According to Stillinger-Weber (force field), wurtzite CdTe in P63mc has a wavenumber of the lowest-lying optical phonon at the Brillouin zone centre (negative if imaginary) of 53.32 1/cm.